Calculated properties

Within r²SCAN, tetragonal BiCa₂ (I4/mmm) is found to have an energy of formation of -0.93 eV/atom.
rhombohedral Ga₃ScO₆ (R3) was studied in r2SCAN+U, where its energy of formation equals -2.57 eV/atom.
Within r2SCAN+rVV10, hexagonal SnY₃N₂ (P6₃/mmc) is found to have an energy of formation of -1.60 eV/atom.
LaSnO (P4/nmm) was studied in rev-vdW-DF2, where its energy of formation equals -2.30 eV/atom.
pyrochlore V₂Lu₂O₇ was studied in HSE, where its energy of formation equals -3.12 eV/atom.
Within r²SCAN, BiNbO4 (Cmc21) is found to have an energy of formation of -2.28 eV/atom.
Within r²SCAN, cubic Fe₃₁P (Fm-3m) is found to have an energy of formation of -0.03 eV/atom.
Within r²SCAN, PtSnSb (P2/m) is found to have an energy of formation of -0.47 eV/atom.
Within r²SCAN, hexagonal GdCl₃ (P6₃/m) is found to have an energy of formation of -2.60 eV/atom. In the lab, it shows a formation enthalpy of -1008 kJ/mol, or -2.6118 eV/atom (298 K).
Within r²SCAN, orthorhombic Pd₄Sr₃P₄ (Pmmm) is found to have an energy of formation of -1.04 eV/atom.
monoclinic VCd₁₁Hg₁₂O₂₄ (C2/m) was studied in r2SCANh, where its energy of formation equals -0.90 eV/atom.
1T-CoTe₂ was studied in r2SCAN+rVV10, where its energy of formation equals -0.16 eV/atom. Experimentally, CoTe2 (Pnnm) has a formation enthalpy of -19.5 kcal/mol (measured at 603-723 K, corrected to 298 K with estimated heat capacity change, emf cell).
Within r2SCAN+rVV10, Fe2Co13 (P-1) is found to have an energy of formation of -0.01 eV/atom.
tetragonal ZnCuAgGeS₄ (I-4) was studied in HSE, where its energy of formation equals -0.51 eV/atom.
BaFe12O19 (P63/mmc) was studied in r2SCAN+U, where its energy of formation equals -1.81 eV/atom.
triclinic W₁₆CuSr₇O₄₈ (P1) was studied in r2SCAN+U, where its energy of formation equals -2.37 eV/atom.
rhombohedral PtBa₄O₆ (R-3c) was studied in r2SCAN+rVV10, where its energy of formation equals -2.44 eV/atom.
Within r²SCAN, rhombohedral BiScB₂O₆ (R-3) is found to have an energy of formation of -2.63 eV/atom.
monoclinic LuAg₄Ir₃S₈O₃₂ (C2/m) was studied in HSE, where its energy of formation equals -1.25 eV/atom.
monoclinic Au₄ZrMg (C2/m) was studied in r²SCAN, where its energy of formation equals -0.59 eV/atom.
Within GGA-PBEsol, orthorhombic DyGdC₄ (Cmmm) is found to have an energy of formation of -0.20 eV/atom.
tetragonal MnCd₄SeS₄ (I-4) was studied in r2SCAN+rVV10, where its energy of formation equals -0.83 eV/atom.
Hf3TiN (C2/m) was studied in r²SCAN, where its energy of formation equals -0.78 eV/atom.
Within r²SCAN, cubic Ga₄Ni₄Ca₃ (I-43m) is found to have an energy of formation of -0.51 eV/atom.
orthorhombic WNbSi (Pnma) was studied in r²SCAN, where its energy of formation equals -0.44 eV/atom.
Within r²SCAN, Cu2ZnSnSe2S2 (Fmm2) is found to have an energy of formation of -0.52 eV/atom.
monoclinic GeSi₂O₆ (C2/c) was studied in r²SCAN, where its energy of formation equals -2.54 eV/atom.
monoclinic Be₈Ge₈As₃P₁₂N (C2) was studied in r2SCANh, where its energy of formation equals -0.30 eV/atom.
Within r²SCAN, orthorhombic Co₂TaB₄ (Immm) is found to have an energy of formation of -0.48 eV/atom.
Cs12Pb11HgBr24Cl12 (C2/m) was studied in HSEsol, where its energy of formation equals -1.45 eV/atom.
Within r2SCAN+rVV10, Ti(CO3)2 (Pa-3) is found to have an energy of formation of -2.01 eV/atom.
Within r²SCAN, tetragonal Pd₃₂Fe₃₁Hf (I4/mmm) is found to have an energy of formation of -0.14 eV/atom.